DFT results

[HSEsol] wurtzite aluminum nitride, Mg(Al)-Y(Al) pair, lowest-energy configuration for each charge state (remark: not checked against measurements): minimum eigenvalue of the elastic dipole tensor P(q = +1), electron chemical potential at the VBM (positive for a defect that expands the host) = 19.8 eV, middle of the three eigenvalues of the elastic dipole P, charge state q = +1, Fermi level pinned at the VBM, P > 0 for expansion = 21.7 eV, largest principal value of the elastic dipole tensor in charge state +1 with the Fermi level at the VBM (positive for lattice expansion) = 24.3 eV
[DD-r²SCAN] wurtzite ZnO (P63mc), Pb on Zn's site, in its lowest form at each charge (remark: not checked against measurements): minimum eigenvalue of the elastic dipole tensor P(q = +2), electron chemical potential at the VBM (positive for a defect that expands the host) = 11.5 eV, middle of the three eigenvalues of the elastic dipole P, charge state q = +2, Fermi level pinned at the VBM, P > 0 for expansion = 16.0 eV, largest principal value of the elastic dipole tensor in charge state +2 with the Fermi level at the VBM (positive for lattice expansion) = 16.0 eV
[r2SCAN meta-GGA] alpha-alumina (R-3c), Ta(i), lowest-energy configuration for each charge state (remark: not checked against measurements): minimum eigenvalue of the elastic dipole tensor P(q = +3), electron chemical potential at the VBM (positive for a defect that expands the host) = 30.6 eV, middle of the three eigenvalues of the elastic dipole P, charge state q = +3, Fermi level pinned at the VBM, P > 0 for expansion = 30.6 eV, largest principal value of the elastic dipole tensor in charge state +3 with the Fermi level at the VBM (positive for lattice expansion) = 63.0 eV
[HSE06 hybrid DFT] monoclinic zirconia (P2_1/c), La(Zr)-Nb(Zr) pair, lowest-energy configuration for each charge state (remark: not checked against measurements): lowest eigenvalue of the elastic dipole tensor in charge state 0 (positive for lattice expansion) = 8.8 eV, P2 (q = 0), elastic dipole tensor eigenvalue with P1 ≤ P2 ≤ P3 (positive for expansion) = 13.3 eV, largest principal value of the elastic dipole tensor in charge state 0 (positive for lattice expansion) = 18.0 eV
[r2SCAN meta-GGA] 4H-silicon carbide (P6_3mc), S replacing C next to vanadium replacing Si, lowest-energy configuration for each charge state (remark: not checked against measurements): minimum eigenvalue of the elastic dipole tensor P(q = +1), electron chemical potential at the VBM (positive for a defect that expands the host) = 7.3 eV, middle of the three eigenvalues of the elastic dipole P, charge state q = +1, Fermi level pinned at the VBM, P > 0 for expansion = 24.2 eV, largest principal value of the elastic dipole tensor in charge state +1 with the Fermi level at the VBM (positive for lattice expansion) = 24.2 eV
[DD-r²SCAN] cubic yttrium oxide, Bi(Y), lowest-energy configuration for each charge state (remark: not checked against measurements): minimum eigenvalue of the elastic dipole tensor P(q = -2), electron chemical potential at the VBM (positive for a defect that expands the host) = 14.2 eV, middle of the three eigenvalues of the elastic dipole P, charge state q = -2, Fermi level pinned at the VBM, P > 0 for expansion = 16.2 eV, largest principal value of the elastic dipole tensor in charge state -2 with the Fermi level at the VBM (positive for lattice expansion) = 17.5 eV
[r2SCAN meta-GGA] diamond cubic silicon, Se(Si)-F(i) pair, lowest-energy configuration for each charge state: minimum eigenvalue of the elastic dipole tensor P(q = +1), electron chemical potential at the VBM (positive for a defect that expands the host) = 4.2 eV, middle of the three eigenvalues of the elastic dipole P, charge state q = +1, Fermi level pinned at the VBM, P > 0 for expansion = 4.9 eV, largest principal value of the elastic dipole tensor in charge state +1 with the Fermi level at the VBM (positive for lattice expansion) = 21.6 eV
[HSE06 hybrid DFT] rutile SnO2 (P42/mnm), Al on Sn's site next to Ga on Sn's site, in its lowest form at each charge (remark: the pair may not be bound; not checked against measurements): minimum eigenvalue of the elastic dipole tensor P(q = -2), electron chemical potential at the VBM (positive for a defect that expands the host) = -20.5 eV, middle of the three eigenvalues of the elastic dipole P, charge state q = -2, Fermi level pinned at the VBM, P > 0 for expansion = -12.4 eV, largest principal value of the elastic dipole tensor in charge state -2 with the Fermi level at the VBM (positive for lattice expansion) = -12.0 eV
[DD-r²SCAN] monoclinic gallium oxide, Be(Ga)-Li(Ga) pair, lowest-energy configuration for each charge state (remark: not checked against measurements): minimum eigenvalue of the elastic dipole tensor P(q = -1), electron chemical potential at the VBM (positive for a defect that expands the host) = -1.4 eV, middle of the three eigenvalues of the elastic dipole P, charge state q = -1, Fermi level pinned at the VBM, P > 0 for expansion = 0.1 eV, largest principal value of the elastic dipole tensor in charge state -1 with the Fermi level at the VBM (positive for lattice expansion) = 2.6 eV
[HSE06 hybrid DFT] m-hafnium oxide, Sc(Hf)-Ta(Hf) pair, lowest-energy configuration for each charge state (remark: the supercell may bias an open shell's anisotropy; not checked against measurements): minimum eigenvalue of the elastic dipole tensor P(q = +1), electron chemical potential at the VBM (positive for a defect that expands the host) = -8.4 eV, middle of the three eigenvalues of the elastic dipole P, charge state q = +1, Fermi level pinned at the VBM, P > 0 for expansion = -3.0 eV, largest principal value of the elastic dipole tensor in charge state +1 with the Fermi level at the VBM (positive for lattice expansion) = -2.2 eV
[DD-r²SCAN] hexagonal gallium nitride, Ca(Ga)-Cd(Ga) pair, lowest-energy configuration for each charge state (remark: the spin is unsure; not checked against measurements): lowest eigenvalue of the elastic dipole tensor in charge state 0 (positive for lattice expansion) = 19.7 eV, P2 (q = 0), elastic dipole tensor eigenvalue with P1 ≤ P2 ≤ P3 (positive for expansion) = 28.5 eV, largest principal value of the elastic dipole tensor in charge state 0 (positive for lattice expansion) = 29.1 eV
[HSE06 hybrid DFT] zinc-blende GaAs (F-43m), As on Ga's site next to Se on As's site, in its lowest form at each charge: minimum eigenvalue of the elastic dipole tensor P(q = +1), electron chemical potential at the VBM (positive for a defect that expands the host) = 0.6 eV, middle of the three eigenvalues of the elastic dipole P, charge state q = +1, Fermi level pinned at the VBM, P > 0 for expansion = 0.6 eV, largest principal value of the elastic dipole tensor in charge state +1 with the Fermi level at the VBM (positive for lattice expansion) = 14.4 eV
[DD-r²SCAN] diamond-cubic Ge (Fd-3m), N on Ge's site next to Sn on Ge's site, in its lowest form at each charge: minimum eigenvalue of the elastic dipole tensor P(q = +1), electron chemical potential at the VBM (positive for a defect that expands the host) = -6.5 eV, middle of the three eigenvalues of the elastic dipole P, charge state q = +1, Fermi level pinned at the VBM, P > 0 for expansion = -6.5 eV, largest principal value of the elastic dipole tensor in charge state +1 with the Fermi level at the VBM (positive for lattice expansion) = -5.9 eV
[r2SCAN meta-GGA] α-quartz SiO2 (P3221), C on O's site next to Hf on Si's site, in its lowest form at each charge (remark: the pair may not be bound; the supercell may bias an open shell's anisotropy; not checked against measurements): lowest eigenvalue of the elastic dipole tensor in charge state 0 (positive for lattice expansion) = 0.7 eV, P2 (q = 0), elastic dipole tensor eigenvalue with P1 ≤ P2 ≤ P3 (positive for expansion) = 6.6 eV, largest principal value of the elastic dipole tensor in charge state 0 (positive for lattice expansion) = 14.1 eV
[r2SCAN meta-GGA] HfZrO4 (Pc), Al on Zr's site next to Ta on Hf's site, an ordered alloy, in its lowest form at each charge (remark: not checked against measurements): lowest eigenvalue of the elastic dipole tensor in charge state 0 (positive for lattice expansion) = -16.0 eV, P2 (q = 0), elastic dipole tensor eigenvalue with P1 ≤ P2 ≤ P3 (positive for expansion) = -10.6 eV, largest principal value of the elastic dipole tensor in charge state 0 (positive for lattice expansion) = 0.3 eV
[HSE06 hybrid DFT] bixbyite indium oxide, Ga(In)-W(In) pair, lowest-energy configuration for each charge state (remark: not checked against measurements): minimum eigenvalue of the elastic dipole tensor P(q = +3), electron chemical potential at the VBM (positive for a defect that expands the host) = -8.5 eV, middle of the three eigenvalues of the elastic dipole P, charge state q = +3, Fermi level pinned at the VBM, P > 0 for expansion = -7.7 eV, largest principal value of the elastic dipole tensor in charge state +3 with the Fermi level at the VBM (positive for lattice expansion) = -6.6 eV
[r2SCAN meta-GGA] hexagonal La2O3 (P-3m1), Zr on La's site next to interstitial H, in its lowest form at each charge (remark: not checked against measurements): lowest eigenvalue of the elastic dipole tensor in charge state 0 (positive for lattice expansion) = -3.8 eV, P2 (q = 0), elastic dipole tensor eigenvalue with P1 ≤ P2 ≤ P3 (positive for expansion) = -1.3 eV, largest principal value of the elastic dipole tensor in charge state 0 (positive for lattice expansion) = 3.2 eV
[DD-r²SCAN] zinc-blende GaP (F-43m), Si on Ga's site next to Te on P's site, in its lowest form at each charge (remark: the pair may not be bound; not checked against measurements): minimum eigenvalue of the elastic dipole tensor P(q = +2), electron chemical potential at the VBM (positive for a defect that expands the host) = 8.0 eV, middle of the three eigenvalues of the elastic dipole P, charge state q = +2, Fermi level pinned at the VBM, P > 0 for expansion = 8.0 eV, largest principal value of the elastic dipole tensor in charge state +2 with the Fermi level at the VBM (positive for lattice expansion) = 9.2 eV